Formula	Space group	Case	Functional	Remark	Result
4H-carborundum	P63mc	vanadium-for-silicon substitution neighboring a chlorine-for-carbon substitution, 4H polytype, charge +2, spin 1, on the quasi-cubic site of C and the quasi-cubic site of Si, about C3v symmetry, nucleus: Si with 4 C at 1.85 to 1.93 Å, 2.68 Å from the atom with the most spin, mean of 3 alike	DD-PBE0 on HSE06 geometries	-	spin-up minus spin-down electron count in the atom's Voronoi cell 0.019 electrons
subsurface interstitial H under the Si-terminated C49-TiSi2(021) surface	-	axes a < c < b, 1.2 H atoms/nm², most stable site up to 2.37 Å deep	rev-vdW-DF2	the real surface would probably be partly covered by its own adatoms	vertical offset of H above the highest atoms of the clean substrate -1.30 Å; distance between H and the closest Si atom 1.70 Å; distance between H and the closest Ti atom 1.93 Å; QTAIM charge of H -0.61 e
fluorinated monoclinic HfO2(-111) surface at a F coverage of 18.3 nm⁻²	-	reaction Hf(THF)* + 4 F* → Hf vacancy + HfF4(THF)(g) at a top Hf atom (originally bonded to 6 F; already out on the surface, 6.3 Å from its lattice site), 1.31 nm² supercell with the surface rebuilt	r2SCAN+rVV10	not checked against measurements; a state may be metastable; the surface has many rebuilt forms, and lower ones may exist; the surface is metastable, as it has a lower form	energy cost of releasing the etch product from the surface into the gas phase 3.24 eV
Si dangling bond with three N back-bonds plus an added F atom near the interface between Si3N4 and the polar faces of Al0.25Ga0.75N	-	a-Si3N4/Al0.25Ga0.75N(000-1) N-face, interface 2, 1.0 Å into the a-Si3N4	HSE06	one site in one model; shallow levels aren't counted; a lower structure may be missing; the carrier is trapped on other atoms nearby	thermodynamically stable charge state for EF at the Al0.25Ga0.75N valence band maximum 2 e; stable charge state for the Fermi level at the Al0.25Ga0.75N conduction band minimum 0.00 e
reaction Cu(P(CH3)3)Cp(g) + 15/2 N2O(g) → Cu(s) + P(CH3)3(g) + 5 CO(g) + 15/2 N2(g) + 5/2 H2O(g)	-	-	ωB97M(2) with measured sublimation enthalpies	the same calculation in ωB97M-V missed its lab check	ΔrH(298 K) -19.42 eV
zinc-blende ZnS	-	aluminum–silver complex (Al_Zn–Ag_Zn), charge 0, atom: Ag with 4 S at 2.48 to 2.51 Å, part of the defect	r2SCAN ΔSCF	such values missed their lab check, which had only other elements	ΔEB(Ag 3d) relative to Ag_Zn (q = -1) 0.47 eV; initial-state Ag 3d binding-energy shift with respect to the Ag_Zn defect with charge -1 0.47 eV; final-state contribution to the Ag 3d core-level shift relative to Ag on the Zn site in charge state -1 0.00 eV
reaction Ru(chd)(CO)3* → Ru(CO)3* + chd* on Al/Ru-terminated RuAl(110)	-	chd: 1,3-cyclohexadiene	r2SCAN+rVV10//rev-vdW-DF2	the same calculation in rev-vdW-DF2 missed its lab check; a lower path, on which other bonds change too, may exist; the barrier may be far too high, as the path may not begin at the reactant's lowest pose; DFT didn't follow the whole path; the slab's lower magnetic state isn't used	ETS − EIS, with the adsorbed reactant as initial state 1.89 eV; energy of the activated complex relative to the reactant in the gas phase -2.47 eV
aqueous [Pt(C10H12N2O8)]²⁻	-	square planar, singlet, ligand bound by 2 amine N and 2 carboxyl O; ligand, in any protonation state: ethylenediaminetetraacetate	B3LYP-D4/C-PCM with 12 explicit outer waters	-	average distance from platinum to the coordinated amino nitrogen 2.041 Å; Pt–O(ligand carboxyl) bond distance (mean) 2.061 Å; number of hydrogen bonds donated to outer-sphere water molecules 0.00; nHB accepted from outer-shell waters 10
reactant complex of the gas-phase protolysis MoH2(EtCp)2 + HI → MoH2(EtCp)I + EtCpH	-	singlet; EtCpH: 1-ethylcyclopentadiene	r2SCAN-D4//ωB97X-D3(BJ)	not checked against measurements	relative enthalpy ΔH at 298 K (isolated reactants taken as zero) -39.0 kJ mol⁻¹
wurtzite GaN co-doped with Zn (8.33% of cation sites) and Ge (8.33% of cation sites)	-	no applied stress, one quasirandom Ga40Zn4Ge4N48 supercell, single-domain homogeneous reversal by way of the h-BN-type structure	HSE06 on r2SCAN+rVV10 geometries	not checked against measurements	ΔEsw (switching barrier) 456.6 meV per formula unit
zinc-blende Si0.5Ge0.5	F-43m	hydrogen–vacancy complex (H_i–V_Ge), ordered alloy, total magnetic moment 1 μB for q = 0 and 0 μB for q = -1	r2SCAN	the same atoms are lower as another defect; the spin is unsure; a lower electronic state was found; the carrier changes its orbital on the way; from an extrapolated curve; such barriers missed their lab check, and real ones can be far lower	Eb,n (classical, CC diagram, q = 0 before capture) 0.03 eV; non-radiative electron-capture barrier by Marcus theory, starting from charge state 0 0.04 eV; classical hole-capture energy barrier from the crossing of the configuration-coordinate curves, initial charge -1 0.00 eV; activation barrier for capture of a hole at charge -1, Marcus model 0.00 eV
the reaction SiCl4* → SiCl3* + Cl* on Ru/Si-terminated CsCl-type RuSi(110) precovered with 12.3 O per nm²	-	0.97 nm² cell	rev-vdW-DF2	this method missed its lab check on clean surfaces' barriers; the surface itself rearranges; the layer rearranges into a lower form than its reference; an adsorbed state may be short-lived; the layer has a lower arrangement that the search missed; counts from the reactant's rearranged layer; the search may have missed a lower arrangement of the layer; may include a further rebuilding of the surface; only an estimate, as no saddle converged; DFT didn't follow the whole path	ETS − EIS, with the adsorbed reactant as initial state 2.14 eV